Calculated properties

Within r2SCAN with spin-orbit coupling, TaRhSn in F-43m, no. 216 is found to have a split-off energy of the valence edge in r2SCAN of 0.078 eV, a spin splitting at the valence edge in r2SCAN of 0.000 meV, a Rashba coefficient of the valence edge in r2SCAN of 0.00 eV Å, a spin splitting at the conduction edge in r2SCAN of 0.000 meV and a Rashba coefficient of the conduction edge in r2SCAN of 0.04 eV Å.
Within r2SCAN with spin-orbit coupling, Cu2GaAlSe4 in I-4, no. 82 is found to have a split-off energy of the valence edge in r2SCAN of 0.123 eV, a spin splitting at the valence edge in r2SCAN of 3 meV, a Rashba coefficient of the valence edge in r2SCAN of 0.14 eV Å, a share of the valence edge's spins on one axis in r2SCAN of 50 % and an overall share of the valence edge's spins on one axis in r2SCAN of 50 %.
Within r2SCAN with spin-orbit coupling, HgZnGeSe4 in I-4, no. 82 is found to have a split-off energy of the valence edge in r2SCAN of 0.336 eV, a spin splitting at the valence edge in r2SCAN of 0.000 meV, a Rashba coefficient of the valence edge in r2SCAN of 0.08 eV Å, a spin splitting at the conduction edge in r2SCAN of 0.000 meV and a Rashba coefficient of the conduction edge in r2SCAN of 0.15 eV Å.
ordered GaAs0.5P0.5 in P3m1, no. 156 was studied in r2SCAN with spin-orbit coupling, where its split-off energy of the valence edge in r2SCAN equals 0.237 eV, its spin splitting at the valence edge in r2SCAN equals 0.000 meV, its Rashba coefficient of the valence edge in r2SCAN equals 0.00 eV Å, its spin splitting at the conduction edge in r2SCAN equals 0.000 meV and its Rashba coefficient of the conduction edge in r2SCAN equals 0.00 eV Å.
chalcopyrite zinc silicon diarsenide was studied in r2SCAN with spin-orbit coupling, where its split-off energy of the valence edge in r2SCAN equals 0.284 eV, its spin splitting at the valence edge in r2SCAN equals 4 meV, its Rashba coefficient of the valence edge in r2SCAN equals 0.23 eV Å, its share of the valence edge's spins on one axis in r2SCAN equals 50 % and its overall share of the valence edge's spins on one axis in r2SCAN equals 50 %.
Within r2SCAN with spin-orbit coupling, ZnGaAsTe in Pmn21, no. 31 is found to have a split-off energy of the valence edge in r2SCAN of 0.610 eV, a spin splitting at the valence edge in r2SCAN of 1 meV, a Rashba coefficient of the valence edge in r2SCAN of 0.23 eV Å, a share of the valence edge's spins on one axis in r2SCAN of 97 % and an overall share of the valence edge's spins on one axis in r2SCAN of 92 %.
Within r2SCAN with spin-orbit coupling, CuZn2AlSe4 in I-4, no. 82 is found to have a split-off energy of the valence edge in r2SCAN of 0.141 eV, a spin splitting at the valence edge in r2SCAN of 0.000 meV, a Rashba coefficient of the valence edge in r2SCAN of 0.05 eV Å, a spin splitting at the conduction edge in r2SCAN of 0.000 meV and a Rashba coefficient of the conduction edge in r2SCAN of 0.02 eV Å.
Within r2SCAN with spin-orbit coupling, ordered AlAs0.25P0.75 in Pm, no. 6 is found to have a split-off energy of the valence edge in r2SCAN of 0.142 eV, a spin splitting at the valence edge in r2SCAN of 0.000 meV, a Rashba coefficient of the valence edge in r2SCAN of 0.07 eV Å, a share of the valence edge's spins on one axis in r2SCAN of 89 % and an overall share of the valence edge's spins on one axis in r2SCAN of 82 %.